With rev-vdW-DF2, we obtain for the reaction Cu(acac)2* → Cu(acac)* + acac* on Al-terminated θ-CuAl2(001) precovered with 5.5 CH3 per nm² (1.83 nm² cell, acac: acetylacetonate) (remark: the saddle has no imaginary mode on a rigid slab; the surface itself rearranges; the layer rearranges into a higher form than its reference, and a lower one may exist) a dTS(Cu-O), breaking bond of 3.65 angstrom and a ZPE difference between transition state and initial state of -0.01 eV.
With rev-vdW-DF2, we obtain for the reaction Cu(hfac)(vtms)* → Cu(vtms)* + hfac* on Cu(111) (hfac: hexafluoroacetylacetonate, vtms: vinyltrimethylsilane, SiC5H12) a dTS(Cu-O), breaking bond of 2.42 angstrom, an absolute value of the transition-state imaginary frequency, frozen slab of 20 cm^-1, a Bader charge on the adsorbate in the transition state (net) of -0.51 e and a ZPE difference between transition state and initial state of -0.02 eV.